Calculated properties

| Formula | Space group | Theory | Mixing energy relative to InGa3PSb3 and InAl3PSb3 in the R3m structure [meV/atom] |
|---|---|---|---|
| InAlGa2PSb3 | Cm, no. 8 | OFR2 | 1.828 |